Simulation summary

With GGA-PBE, we obtain for Ti substituting for Al (site 1 of 2) in InGaAl2Se6 in P1 (16.7% Ti) a net spin moment of the cell of 1 μB and a largest spin moment on one atom of 0.824 μB.
With GGA-PBE, we obtain for the GeNiPtSi (110) surface in P4mm (4.8-Å-thick slab) a surface energy of 0.69 J/m².